Calculated properties

formula; space group; theory; crystallographic density D_x [g/cm3]; mean nearest-neighbour (NN) spacing [Å]; cell parameter a [Å]; lattice parameter b [Å]; c [Å]; lattice angle β of the conventional cell [deg]
Sc2AlN3; C2/m; DFT-PBE; 4.168; 2.158; 16.06; 3.100; 5.379; 109.0